{"formula": "C₆H₂Br₂ClF", "sg": "P2₁/c, no. 14", "xc": "r2SCAN+rVV10", "electric field gradient V_zz at Cl [×10²¹ V/m²]": 37.3, "Cl quadrupolar asymmetry parameter η_Q": 0.15, "magnitude of C_Q(Cl) [MHz]": 73.6, "Cl NQR frequency ν_NQR (highest line) [MHz]": 37.0, "electric field gradient V_zz at F [×10²¹ V/m²]": 27.8, "F quadrupolar asymmetry parameter η_Q": 0.19}
{"formula": "RbKBi2S4", "sg": "C2", "xc": "r2SCAN shifted to the HSE06 gap + spin-orbit coupling", "calculated E_onset − E_g [eV]": 0.28, "direct absorption edge (α = 10 μm⁻¹) [eV]": 2.57, "direct contribution to the absorption coefficient at 589 nm [per μm]": 0.53, "ideal solar cell efficiency η (thickness L = 0.5 μm, direct absorption) [%]": 17.8}
{"formula": "Ca₂CuRh₃O₈", "sg": "Cm, no. 8", "xc": "r2SCAN+U", "Néel transition temperature [K]": 46, "mean-field transition temperature T_MF [K]": 181, "Weiss temperature [K]": 7.6, "width of the magnon spectrum [meV]": 128, "spin-wave velocity v_sw (maximum) [km s⁻¹]": 19}
{"formula": "SrCaPb", "sg": "Pnma, no. 62", "xc": "DFT-r2SCAN", "number of 6s electrons per lead atom in filled states": 1.8, "lead 6s band centre (filled states only, valence band top at zero) [eV]": -8.00, "number of 6p electrons per lead atom in filled states": 4.5, "lead 6p band centre (filled states only, valence band top at zero) [eV]": -1.09}
{"formula": "Mn₃O₅F", "sg": "P1̄, no. 2", "xc": "r2SCAN+U", "bulk modulus B_0 [GPa]": 204}
{"formula": "niobium dioxyfluoride", "sg": "Amm2, no. 38", "xc": "DFT-r2SCAN", "average volume per atom [A^3/atom]": 15.1}
{"formula": "Ta2SeS3", "sg": "P-6m2", "xc": "r2SCAN+rVV10", "rigidity modulus [GPa]": 30.1, "tensile modulus [GPa]": 75.9, "Poisson coefficient": 0.26, "mass density [g cm⁻³]": 7.31, "hydrostatic bulk modulus [GPa]": 39.8, "elastic anisotropy index Aᵁ": 6.9}
{"formula": "Ta₄NbSe₁₀", "sg": "R3m, no. 160", "xc": "r2SCAN+rVV10", "ΔE_f [eV/atom]": -0.95}